Relaxed structures from a DFT study of SiH3N(CH3)2 adsorbed on Si-terminated C54-TiSi2(111) precovered with 13.2 F per nm²

They can include metastable forms and reference structures, such as a clean host or a free molecule. Learned potentials proposed many of the starting structures, and made any amorphous part.

A slab (F18Si48Ti24), relaxed in rev-vdW-DF2 with the first 30 atoms held:
90
Lattice="11.8869 0 0 -3.2621 11.4608 0 0 0 27.5" pbc="T T F"
Si 0.07 2.651 6
Si 6.014 2.651 6
Si 2.945 6.471 6
Si 8.889 6.471 6
Si -0.123 10.292 6
Si 5.82 10.292 6
Si 3.042 1.896 6.934
Si 8.986 1.896 6.934
Si -0.026 5.716 6.934
Si 5.917 5.716 6.934
Si 2.849 9.536 6.934
Si 8.792 9.536 6.934
Ti 5.072 0.384 7.256
Ti 11.016 0.384 7.256
Ti 2.004 4.204 7.256
Ti 7.947 4.204 7.256
Ti -1.065 8.024 7.256
Ti 4.879 8.024 7.256
Ti -0.968 3.448 8.19
Ti 4.975 3.448 8.19
Ti 1.907 7.269 8.19
Ti 7.85 7.269 8.19
Ti -1.162 11.089 8.19
Ti 4.782 11.089 8.19
Si 1.062 1.936 8.512
Si 7.005 1.936 8.512
Si 3.937 5.757 8.512
Si 9.88 5.757 8.512
Si 0.868 9.577 8.512
Si 6.812 9.577 8.512
Si 4.021 1.175 9.428
Si 9.955 1.198 9.433
Si 0.945 5.025 9.436
Si 6.883 5.031 9.421
Si -2.129 8.833 9.411
Si 3.833 8.825 9.42
Si 2.885 3.439 9.643
Si 8.838 3.451 9.665
Si -0.179 7.264 9.725
Si 5.788 7.273 9.716
Si 2.718 11.07 9.702
Si 8.64 11.098 9.682
Si 0.035 2.675 10.73
Si 2.886 6.475 10.697
Si 8.861 6.528 10.695
Si -0.167 10.3 10.693
Si 5.763 10.287 10.714
Si 6.003 2.686 10.768
Ti 1.793 8.741 10.915
Ti 1.974 1.107 10.976
Ti 7.947 1.115 10.999
Ti -1.074 4.954 10.966
Ti 4.885 4.965 10.97
Ti 7.76 8.814 11.01
Si 3.855 2.673 11.846
Ti 4.928 0.349 11.948
Ti 10.879 0.345 11.948
Si 9.846 2.709 11.923
Ti 1.923 4.222 11.883
Ti 7.894 4.264 11.902
Si 6.849 6.537 12.044
Ti 4.696 7.949 11.981
Ti -1.193 7.973 12.005
Si -2.163 10.327 12.033
Si 3.704 10.354 11.991
Si 0.861 6.469 12.164
Si 7.151 1.785 13.163
Si 1.781 9.359 13.282
Si 1.404 1.643 13.37
Si 7.053 9.286 13.407
F -1.481 9.592 13.449
F 3.828 6.969 13.643
F 0.205 7.144 13.617
F 1.186 3.285 13.72
F 9.596 7.131 13.656
F 0.946 10.767 13.717
F 6.704 10.927 13.696
F -0.147 1.211 13.85
Si 3.254 5.371 13.818
F 5.689 1.392 13.862
F 7.261 3.299 13.866
Si 9.055 5.553 13.864
F 5.518 8.779 13.871
F 4.686 4.714 14.222
F 10.411 4.878 14.429
F 2.252 1.203 14.656
F 2.265 8.941 14.746
F 7.859 8.957 14.745
F 2.499 5.503 15.221
F 8.151 5.726 15.176
